Calculated properties

Calculations on a Ga atom (bonded to 4 O; 2.69 Å from the defect) at interstitial H (charge -1; as a hydroxyl; nearest metals Ga at 2.3 Å, Ga at 2.4 Å, Ga at 2.6 Å, Ga at 2.7 Å and Ga at 2.8 Å) in amorphous oxide with a metal composition of In:Ga:Zn = 1:4:1 with HSE06 on r2SCAN geometries (remark: such values missed their lab check; a learned potential made the glass; metals trap two of the electrons, and in HSE06 such forms are almost never as stable as charge +1; includes a lasting rearrangement of the glass) yield a quadrupole interaction constant C_Q of the ⁷¹Ga nucleus of 19.0 MHz. With r²SCAN, we obtain for a Ga atom (bonded to 4 O; 3.06 Å from the defect) at an O vacancy holding two H (charge +2; as one H on metal and a hydroxyl; the missing O was bonded to 2 Ga and 1 Zn; nearest metals Ga at 1.8 Å, Ga at 2.1 Å, Zn at 2.5 Å, Ga at 2.9 Å and Ga at 3.1 Å) in non-crystalline Ga-Zn oxide of metal composition Ga:Zn = 5:1 (remark: such values missed their lab check; a learned potential made the glass) a quadrupole interaction constant C_Q of the ⁷¹Ga nucleus of -8.4 MHz and an asymmetry η_Q of the quadrupole coupling tensor of 0.62. With r²SCAN, we obtain for a Ga atom (bonded to 4 O; to 5 O without the defect; 2.09 Å from the defect) at an O vacancy (charge 0; the missing O was bonded to 3 Ga; nearest metals Ga at 1.4 Å, Ga at 1.7 Å, Ga at 2.1 Å, Ga at 3.1 Å and Ga at 3.6 Å) in amorphous In-Ga oxide (In:Ga = 1:5) (remark: such values missed their lab check; a learned potential made the glass) a quadrupole interaction constant C_Q of the ⁷¹Ga nucleus of 39.3 MHz and an asymmetry η_Q of the quadrupole coupling tensor of 0.18. Calculations on a Ga atom (bonded to 4 O; 3.40 Å from the defect) at an O vacancy with one H 2.8 Å away (charge -1; as H on metal; the missing O was bonded to 2 Ga and 1 Zn; the metals nearest to the vacant site are Ga at 1.5 Å, Zn at 1.9 Å, Ga at 2.1 Å, Zn at 3.3 Å and Ga at 3.4 Å) in non-crystalline Ga-Zn oxide of metal composition Ga:Zn = 1:1 with r²SCAN (remark: such values missed their lab check; a learned potential made the glass; metals trap two of the electrons) yield a quadrupole interaction constant C_Q of the ⁷¹Ga nucleus of -15.9 MHz and an asymmetry η_Q of the quadrupole coupling tensor of 0.82. Calculations on a Ga atom (bonded to 5 O; 3.06 Å from the defect) at interstitial H (charge -1; as a hydroxyl; nearest metals Ga at 2.5 Å, Ga at 2.6 Å, Ga at 3.1 Å, Ga at 3.1 Å and Ga at 3.2 Å) in amorphous Ga2O3 (a-Ga2O3) with HSE06 on r2SCAN geometries (remark: such values missed their lab check; a learned potential made the glass; metals trap two of the electrons; includes a lasting rearrangement of the glass) yield a quadrupole interaction constant C_Q of the ⁷¹Ga nucleus of -21.1 MHz. With HSE06 on r2SCAN geometries, we obtain for a Ga atom (bonded to 4 O; 3.54 Å from the defect) at an O vacancy holding one H (charge +1; as H on metal; the missing O was bonded to 3 Ga; nearest metals Ga at 1.6 Å, Ga at 2.8 Å, Ga at 2.9 Å, In at 3.1 Å and Ga at 3.5 Å) in non-crystalline In-Ga oxide of metal composition In:Ga = 1:2 (remark: such values missed their lab check; a learned potential made the glass; the sign means little, as η is near 1) a quadrupole interaction constant C_Q of the ⁷¹Ga nucleus of -17.4 MHz. With HSE06 on r2SCAN geometries, we obtain for a Ga atom (bonded to 4 O; 3.77 Å from the defect) at an O vacancy (charge +2; the missing O was bonded to 2 Ga and 1 Zn; nearest metals Ga at 2.0 Å, Ga at 2.3 Å, Zn at 2.5 Å, Ga at 3.1 Å and Ga at 3.4 Å) in non-crystalline Ga-Zn oxide of metal composition Ga:Zn = 2:1 (remark: such values missed their lab check; a learned potential made the glass; includes a lasting rearrangement of the glass; the sign means little, as η is near 1) a quadrupole interaction constant C_Q of the ⁷¹Ga nucleus of 21.3 MHz. Calculations on a Ga atom (bonded to 5 O at 1.85 to 2.32 Å) in amorphous oxide with a metal composition of In:Ga:Zn = 2:3:1 (defect-free, melt-quenched sample 4) with HSE06 on r2SCAN geometries (remark: such values missed their lab check; a learned potential made the glass) yield a quadrupole interaction constant C_Q of the ⁷¹Ga nucleus of 21.8 MHz.